Simulation summary

compound & symmetry & theory & formation energy per atom [eV per atom] \\
\hline
TaO & Pm$\bar{3}$m, cubic & r2SCAN meta-GGA & -2.16 \\